{"compound": "amorphous In-Ga-Zn-O (In:Ga:Zn = 10:1:1)", "system": "O atom (neighbours In at 2.09 Å (which has 5 O), In at 2.18 Å (5 O), In at 2.25 Å (5 O), In at 2.35 Å (5 O); 2.8 Å from the defect) at interstitial H (charge -1; as H on metal; nearest metals In at 1.9 Å, In at 2.2 Å, Ga at 2.9 Å, Zn at 2.9 Å and In at 3.1 Å)", "method": "LAK ΔSCF on r2SCAN geometries", "remark": "not checked against measurements; a learned potential made the glass; usually not the lowest form at this charge; without the cell's charged background, about 0.2 eV higher per unit of positive charge", "ΔEB(O 1s) with respect to the pristine-film O average [eV]": 0.10}